Computed values

When tetragonal SrAuZnAs2 (I-4m2) is calculated with HSE06 (remark: doubtful: it includes the strain energy of another functional's geometry), the E_form is -0.56 eV atom⁻¹.